Computed values

hexagonal HfB2 (P6/mmm, no. 191), Li at an interstitial site by r²SCAN => q_Bader(Li) 0.75 e, magnetic moment on the Li atom 0 μB, Ω_rel 9.5 Å³, d_min(Li-B) 1.87 Å, d_min(Li-Hf) 2.02 Å
wurtzite GaN (P63mc), Be on Ga's site next to interstitial Li, charge 0, atom: Li with 5 N at 1.88 to 2.29 Å, 1 Be at 2.10 Å and 5 Ga at 2.27 to 2.61 Å, part of the defect by r²SCAN => QTAIM atomic charge of Li in the ground state 0.81 e
Li_i in amorphous Ru80P20, initially placed in the largest voids and relaxed, averaged over sites by r²SCAN (remark: a learned potential made the glass) => electrons lost by Li at its resting site (Bader analysis) 0.82 e, Bader volume of Li at its equilibrium site 2.6 Å³, Li magnetic moment at the energy minimum 0 μB, distance from Li to its nearest neighbor at rest 2.34 Å